Computed values

hybrid DFT (HSE06) gives W on Hf's site in monoclinic HfO2 (space group P21/c) (charge +1, spin 1/2, about C1 symmetry, nucleus: Hf with 7 O at 2.04 to 2.28 Å, 3.41 Å from the atom with the most spin) (remark: hardly checked against measurements for such a metal; the isotropic part lacks core polarization) a ¹⁷⁷Hf HFC principal value A_ii (lowest in magnitude) of 6.29 MHz, a principal component of A(¹⁷⁷Hf) with the second-largest magnitude of 6.91 MHz and a largest-magnitude principal value of the ¹⁷⁷Hf hyperfine tensor of 8.57 MHz.